Computed values

an extra Be atom in amorphous Ti38B25N37, relaxed from the largest voids, mean over sites / r2SCAN (remark: a learned potential made the glass) / magnetic moment of Be (at the easiest hop's saddle) 0 μB / distance from Be to its nearest atom (at the easiest hop's saddle) 1.67 Å
amorphous Ir₄₅Ta₅₅ with one Ir atom replaced by Be, avg. over sites / r2SCAN (remark: a learned potential made the glass) / magnetic moment of Be 0 μB / distance from Be to its nearest atom 2.42 Å